Computed values

Sr2Ca3IrPd (P-1) by r²SCAN+D3(BJ)+SOC (remark: doubtful: it includes the strain energy of another functional's geometry) → energy of mixing from Sr2Ca3Ir2 and Sr2Ca3Pd2 in the C2/m structure -10.51 meV/atom
SrIr4In6 (I-42m), (001) surface, 15.0 Å film by MS0 (remark: doubtful: it includes the strain energy of another functional's geometry) → surface energy 1.43 J/m²
FeIrGa (P-62m) by r²SCAN → lowest optical phonon at the zone centre (negative if imaginary) 73.81 cm⁻¹
RuPS(001) (P21/c, no. 14), 8.1 Å thin film by PBEsol → theoretical band gap 0.00 eV
CaLa2ZrO6 (R-3), (11-20) surface, 6.0 Å film by r²SCAN → theoretical smallest direct gap 3.877 eV
Li2AgMnCl6 (P1, no. 1) by PBEsol → formation energy -1.23 eV per atom
AlB2-type YB2 (P6/mmm) by PBEsol → density of states within about 0.4 eV of the Fermi level 0.344 states/eV per atom
CoNiCu4(010) (Cm, no. 8), 6.1 Å thin film by r²SCAN → work function 4.46 eV
In4Ga2P5As (Pm, no. 6), neutral indium vacancy (site 1 of 4), supercell size: 24 atoms by r²SCAN → net spin moment of the cell 1.066 μB, largest spin moment on one atom 0.446 μB
Ca2MnRh3 (R-3m, no. 166), neutral manganese-on-rhodium antisite, supercell size: 36 atoms by r²SCAN → density of states within about 0.4 eV of the Fermi level 0.578 states/eV per atom, spin polarisation near the Fermi level -2.54 %, net spin moment of the cell 4.03 μB, largest spin moment on one atom 3.747 μB
Sn2Si6C7Ge (Cm, no. 8), neutral silicon vacancy (site 6 of 6), 32-atom supercell, elemental reference states by r²SCAN (remark: doubtful: the cell, or its vacuum, may be too small for this result) → formation energy 5.58 eV
Sc2In2GaN5 (C2/m, no. 12) by BLYP (remark: doubtful: it includes the strain energy of another functional's geometry) → formation energy -0.66 eV per atom
Ti2MoC3 (Pnma), Ta substituting for Ti (site 1 of 2), 1 in 16 by r²SCAN → density of states within about 0.4 eV of the Fermi level 0.328 states/eV per atom
Na4TcO5 (I4, no. 79), neutral sodium vacancy, supercell size: 30 atoms by PBEsol → density of states within about 0.4 eV of the Fermi level 0.460 states/eV per atom
In2S2Se, Sb substituting for Se in a sheet, 11.1% Sb by r²SCAN → work function 6.16 eV
MgZn4CdHg4Se4Te6 (P1, no. 1) by PET-MAD-S 1.6+D3(BJ) (machine-learned potential) → volume 29.3 Å³ per atom